Simulation summary

r²SCAN gives CuLaNi2 [R-3m, No. 166] an imaginary part of the dielectric constant due to interband transitions at 0.5 eV of 58, an imaginary part of the dielectric constant due to interband transitions at 0.75 eV of 39, an imaginary part of the dielectric constant due to interband transitions at 1 eV of 36, an imaginary part of the dielectric constant due to interband transitions at 1.25 eV of 41, an imaginary part of the dielectric constant due to interband transitions at 1.5 eV of 35 and an imaginary part of the dielectric constant due to interband transitions at 2 eV of 21. r²SCAN gives V2Rh3Ir3 [Amm2] an imaginary part of the dielectric constant due to interband transitions at 0.5 eV of 62, an imaginary part of the dielectric constant due to interband transitions at 0.75 eV of 47, an imaginary part of the dielectric constant due to interband transitions at 1 eV of 38, an imaginary part of the dielectric constant due to interband transitions at 1.25 eV of 46, an imaginary part of the dielectric constant due to interband transitions at 1.5 eV of 56 and an imaginary part of the dielectric constant due to interband transitions at 2 eV of 60. r²SCAN predicts that CaLa4Sn15 [P4/mmm, No. 123] has an imaginary part of the dielectric constant due to interband transitions at 0.5 eV of 76, an imaginary part of the dielectric constant due to interband transitions at 0.75 eV of 53, an imaginary part of the dielectric constant due to interband transitions at 1 eV of 59, an imaginary part of the dielectric constant due to interband transitions at 1.25 eV of 42, an imaginary part of the dielectric constant due to interband transitions at 1.5 eV of 33 and an imaginary part of the dielectric constant due to interband transitions at 2 eV of 20. r²SCAN gives Ba2RhZn [P21/m, No. 11] an imaginary part of the dielectric constant due to interband transitions at 3 eV of 9.5 and an imaginary part of the dielectric constant due to interband transitions at 5 eV of 2.5. r²SCAN gives Zr2PdSb3 [P-4m2] an imaginary part of the dielectric constant due to interband transitions at 3 eV of 15 and an imaginary part of the dielectric constant due to interband transitions at 5 eV of 10. r²SCAN predicts that Al2Mg [Fd-3m, No. 227] has an imaginary part of the dielectric constant due to interband transitions at 0.5 eV of 126, an imaginary part of the dielectric constant due to interband transitions at 0.75 eV of 61, an imaginary part of the dielectric constant due to interband transitions at 1 eV of 68, an imaginary part of the dielectric constant due to interband transitions at 1.25 eV of 63, an imaginary part of the dielectric constant due to interband transitions at 1.5 eV of 47 and an imaginary part of the dielectric constant due to interband transitions at 2 eV of 28. r²SCAN predicts that LiSmCu2P2 [P-3m1] has an imaginary part of the dielectric constant due to interband transitions at 3 eV of 13 and an imaginary part of the dielectric constant due to interband transitions at 5 eV of 9.6. r²SCAN predicts that O7Pt2Sr2 [Fd-3m, No. 227] has an imaginary part of the dielectric constant due to interband transitions at 3 eV of 8.0 and an imaginary part of the dielectric constant due to interband transitions at 5 eV of 4.0. r²SCAN+rVV10 gives LaFeB [P4/nmm] an imaginary part of the dielectric constant due to interband transitions at 3 eV of 13 and an imaginary part of the dielectric constant due to interband transitions at 5 eV of 7.4. r²SCAN predicts that LaPd [Pnma, No. 62] has an imaginary part of the dielectric constant due to interband transitions at 0.5 eV of 70, an imaginary part of the dielectric constant due to interband transitions at 0.75 eV of 43, an imaginary part of the dielectric constant due to interband transitions at 1 eV of 30, an imaginary part of the dielectric constant due to interband transitions at 1.25 eV of 20, an imaginary part of the dielectric constant due to interband transitions at 1.5 eV of 18 and an imaginary part of the dielectric constant due to interband transitions at 2 eV of 20. r²SCAN gives TiAl3 [P63/mmc] an imaginary part of the dielectric constant due to interband transitions at 3 eV of 22 and an imaginary part of the dielectric constant due to interband transitions at 5 eV of 18. r²SCAN predicts that Ga4Pt3 [C2/m, No. 12] has an imaginary part of the dielectric constant due to interband transitions at 0.5 eV of 63, an imaginary part of the dielectric constant due to interband transitions at 0.75 eV of 52, an imaginary part of the dielectric constant due to interband transitions at 1 eV of 34, an imaginary part of the dielectric constant due to interband transitions at 1.25 eV of 23, an imaginary part of the dielectric constant due to interband transitions at 1.5 eV of 18 and an imaginary part of the dielectric constant due to interband transitions at 2 eV of 19. r²SCAN predicts that Sc5W2C7 [Cmmm] has an imaginary part of the dielectric constant due to interband transitions at 3 eV of 12 and an imaginary part of the dielectric constant due to interband transitions at 5 eV of 8.3. r²SCAN predicts that Al6AuCuY2 [P4mm, No. 99] has an imaginary part of the dielectric constant due to interband transitions at 3 eV of 18 and an imaginary part of the dielectric constant due to interband transitions at 5 eV of 6.7. r²SCAN predicts that CdEu2Zn [P4/mmm, No. 123] has an imaginary part of the dielectric constant due to interband transitions at 0.5 eV of 51, an imaginary part of the dielectric constant due to interband transitions at 0.75 eV of 51, an imaginary part of the dielectric constant due to interband transitions at 1 eV of 29, an imaginary part of the dielectric constant due to interband transitions at 1.25 eV of 27, an imaginary part of the dielectric constant due to interband transitions at 1.5 eV of 15 and an imaginary part of the dielectric constant due to interband transitions at 2 eV of 10. r²SCAN gives Al4CePu [F-43m, No. 216] an imaginary part of the dielectric constant due to interband transitions at 3 eV of 17 and an imaginary part of the dielectric constant due to interband transitions at 5 eV of 9.0. r²SCAN+rVV10 gives N4PtSr8 [R-3m, No. 166] an imaginary part of the dielectric constant due to interband transitions at 0.5 eV of 12, an imaginary part of the dielectric constant due to interband transitions at 0.75 eV of 7.5, an imaginary part of the dielectric constant due to interband transitions at 1 eV of 5.5, an imaginary part of the dielectric constant due to interband transitions at 1.25 eV of 4.3, an imaginary part of the dielectric constant due to interband transitions at 1.5 eV of 3.9 and an imaginary part of the dielectric constant due to interband transitions at 2 eV of 5.9. r²SCAN gives Ir2NiV3 [Cmmm, No. 65] an imaginary part of the dielectric constant due to interband transitions at 0.5 eV of 98, an imaginary part of the dielectric constant due to interband transitions at 0.75 eV of 62, an imaginary part of the dielectric constant due to interband transitions at 1 eV of 38, an imaginary part of the dielectric constant due to interband transitions at 1.25 eV of 30, an imaginary part of the dielectric constant due to interband transitions at 1.5 eV of 32 and an imaginary part of the dielectric constant due to interband transitions at 2 eV of 41. r²SCAN predicts that Au2BaInMg [I-4m2, No. 119] has an imaginary part of the dielectric constant due to interband transitions at 0.5 eV of 69, an imaginary part of the dielectric constant due to interband transitions at 0.75 eV of 45, an imaginary part of the dielectric constant due to interband transitions at 1 eV of 38, an imaginary part of the dielectric constant due to interband transitions at 1.25 eV of 23, an imaginary part of the dielectric constant due to interband transitions at 1.5 eV of 21 and an imaginary part of the dielectric constant due to interband transitions at 2 eV of 9.4. r²SCAN predicts that N2Zr3 [R-3m, No. 166] has an imaginary part of the dielectric constant due to interband transitions at 3 eV of 9.5 and an imaginary part of the dielectric constant due to interband transitions at 5 eV of 5.8. r²SCAN predicts that Ag5Ga3Sr2 [P-4m2, No. 115] has an imaginary part of the dielectric constant due to interband transitions at 0.5 eV of 68, an imaginary part of the dielectric constant due to interband transitions at 0.75 eV of 65, an imaginary part of the dielectric constant due to interband transitions at 1 eV of 41, an imaginary part of the dielectric constant due to interband transitions at 1.25 eV of 26, an imaginary part of the dielectric constant due to interband transitions at 1.5 eV of 22 and an imaginary part of the dielectric constant due to interband transitions at 2 eV of 18. r²SCAN gives Al3Au3La [Pmmn, No. 59] an imaginary part of the dielectric constant due to interband transitions at 0.5 eV of 92, an imaginary part of the dielectric constant due to interband transitions at 0.75 eV of 52, an imaginary part of the dielectric constant due to interband transitions at 1 eV of 35, an imaginary part of the dielectric constant due to interband transitions at 1.25 eV of 30, an imaginary part of the dielectric constant due to interband transitions at 1.5 eV of 20 and an imaginary part of the dielectric constant due to interband transitions at 2 eV of 16. r²SCAN predicts that FeNi3P2 [Ibam] has an imaginary part of the dielectric constant due to interband transitions at 0.5 eV of 45, an imaginary part of the dielectric constant due to interband transitions at 0.75 eV of 39, an imaginary part of the dielectric constant due to interband transitions at 1 eV of 40, an imaginary part of the dielectric constant due to interband transitions at 1.25 eV of 35, an imaginary part of the dielectric constant due to interband transitions at 1.5 eV of 25 and an imaginary part of the dielectric constant due to interband transitions at 2 eV of 19. r²SCAN predicts that Y6Ru5Cu [Cmmm] has an imaginary part of the dielectric constant due to interband transitions at 3 eV of 10 and an imaginary part of the dielectric constant due to interband transitions at 5 eV of 9.4.